Simulation summary

A complex of tin substituting for silicon and copper at an interstitial site in alpha-quartz SiO₂ in P3₂21 (charge +2, spin 1/2, about C1 symmetry, nucleus: O with 1 Si at 1.67 Å, 1 Cu at 1.87 Å and 1 Sn at 2.00 Å, 1.87 Å from the atom with the most spin) was studied in r2SCAN on HSE06 geometries, where its electric quadrupole interaction constant eQV_zz/h of O-17 equals 5.48 MHz and its N↑ − N↓ in the atom's Voronoi cell equals 0.078 electrons.
A complex of carbon substituting for oxygen and scandium substituting for hafnium in monoclinic HfO₂ in P2₁/c (charge +1, spin 1, on the O site with 3 Hf at a mean 2.08 Å, about C1 symmetry, nucleus: O with 4 Hf at 2.11 to 2.26 Å, 2.56 Å from the atom with the most spin) was studied in DD-PBE0 on HSE06 geometries (remark: the ground state is unsure; the sign means little, as η is near 1), where its electric quadrupole interaction constant eQV_zz/h of O-17 equals -1.03 MHz.
A complex of carbon substituting for oxygen and niobium substituting for zirconium in m-ZrO₂ (charge -2, spin 1/2, on the O site with 4 Zr at a mean 2.21 Å, about C1 symmetry, nucleus: O with 2 Zr at 2.05 to 2.12 Å and 1 Nb at 2.10 Å, 2.1 Å from the atom with the most spin) was studied in r2SCAN on HSE06 geometries, where its electric quadrupole interaction constant eQV_zz/h of O-17 equals -1.43 MHz and its N↑ − N↓ in the atom's Voronoi cell equals 0.032 electrons.
N on O's site next to W on Hf's site in HfZrO4 in Pc (polar orthorhombic phase, Hf and Zr in alternate (001) planes, charge 0, spin 1/2, on the O site with 2 Hf and 1 Zr at a mean 2.11 Å, about C1 symmetry, nucleus: O with 1 W at 2.01 Å, 1 Hf at 2.05 Å and 1 Zr at 2.19 Å, 2.01 Å from the atom with the most spin) was studied in r2SCAN on HSE06 geometries (remark: the sign means little, as η is near 1), where its electric quadrupole interaction constant eQV_zz/h of O-17 equals -2.38 MHz.
Cobalt substituting for yttrium in C-type Y₂O₃ (charge +2, spin 3, on the Y site with 6 O at a mean 2.28 Å, about C1 symmetry, nucleus: O with 4 Y at 2.20 to 2.37 Å, 5.39 Å from the atom with the most spin) was studied in r2SCAN on HSE06 geometries (remark: a lower, rearranged state exists), where its electric quadrupole interaction constant eQV_zz/h of O-17 equals 1.17 MHz and its N↑ − N↓ in the atom's Voronoi cell equals 0.083 electrons.